DD-PBE0+SOC predicts that SiGeO4 in P1, No. 1 (under 2 GPa) has a calculated smallest direct gap of 8.696 eV.
HSE06 predicts that B3GaAlSb5 in R3m has a calculated smallest direct gap of 0.439 eV.